First-principles data

polar Pca2_1 HfO2(001) slab between the (110) faces of two molybdenum electrodes shorted together, 8 cation planes thick, bcc Mo strained to fit the film, abrupt single-domain model, polarization counted from cubic fluorite, with 1/2 N added for each outermost cation at its top interface, polarized toward the top interface, at the interface that the polarization points toward by r²SCAN+rVV10 (remark: not checked against measurements) -> maximum protrusion of film oxygen beyond the film's outermost cations 1.14 Å